Computed values

Q: What does r²SCAN give for orthorhombic iron(III) niobate (FeNbO₄) (space group Pnc2, #30) (fixed ScNbO₄ cell)?
A: The magnetic moment is 0.83 Bohr magnetons per atom.